[PBEsol on HSE06 geometries] 3C-SiC (F-43m), Pt on Si's site, 3C polytype, charge +1, spin 1/2, about C1 symmetry, nucleus: Si with 4 C at 1.88 to 1.90 Å, 3.15 Å from the atom with the most spin (remark: the isotropic part lacks core polarization): isotropic hyperfine constant a(²⁹Si) = -12.0 MHz, anisotropic ²⁹Si hyperfine constant b (A∥ = a + 2b) = -1.20 MHz
[r2SCAN on HSE06 geometries] elemental silicon, Se_Si–Niᵢ pair, charge +1, spin 1/2, about Cs symmetry, nucleus: Si with 1 Ni at 2.31 Å, 3 Si at 2.34 to 2.36 Å and 1 Se at 2.68 Å, 4.21 Å from the atom with the most spin, mean of 2 alike (remark: probably depends on the cell's size; the isotropic part lacks core polarization): isotropic hyperfine constant a(²⁹Si) = -21.3 MHz, anisotropic ²⁹Si hyperfine constant b (A∥ = a + 2b) = -10.5 MHz